Q: What does HSE06 give for the (110) surface of Sc4PdGa3 in P4/mmm (7.0 Å film) (remark: doubtful: it includes the strain energy of another functional's geometry)?
A: The surface energy is 1.31 J/m2.

Q: What does r2SCAN give for a (101̄0)-oriented surface of palladium(II,IV) fluoride (PdF₃) in P321, #150 (film thickness 10.9 Å)?
A: The surface energy is 0.38 J/m2.